Ti3Ru2Zn [P4/mmm] was studied in r2SCAN+SOC, where its formation enthalpy equals -0.6 eV atom⁻¹.

Within PET-MAD-S 1.6+D3(BJ) (machine-learned potential), In3Ga5Se5S3 [P3m1] is found to have a lowest optical phonon frequency at Γ (imaginary shown as negative) of 12.49 cm-1.

CoBa2I6 [C2/m] was studied in SCAN+rVV10 (remark: doubtful: it includes the strain energy of another functional's geometry), where its formation enthalpy equals -1.6 eV atom⁻¹.

Within LDA, L12 TiCo3 [Pm-3m] (+1.2% biaxial strain in the (110) plane) is found to have a calculated VBM–CBM gap of 0.0 eV.

Within OFR2, BaGe2F6 [Immm] is found to have a calculated Eg (direct) of 3.453 eV.

Ba2MgB2O6 [C2/m] (on the lattice of Sr2MgB2O6) was studied in PBEsol, where its mean nearest-neighbour distance equals 1.663 Å and its mean bond length between the Ba site and its 9 nearest neighbours equals 2.702 Å.

NaSrP [F-43m] was studied in PET-MAD-S 1.6 (machine-learned potential) (remark: without LO-TO splitting), where its ω_max(Γ) equals 212 cm-1.

Within r2SCAN+rVV10+SOC, In4AlAs3Sb2 [R3m] is found to have a calculated VBM–CBM gap of 0.0 eV.